Calculations on Ni2Co2RuFe [Pm, no. 6] (periodic 1/1 multilayer) with PBE yield an average distance d_avg from Fe to the 12 nearest atoms of 2.547 Å and an average distance d_avg from Ru to the 12 nearest atoms of 2.552 Å. Calculations on Ni2CoFe2 [Cm, no. 8] with PBE yield an average distance d_avg from Fe to the 12 nearest atoms of 2.524 Å.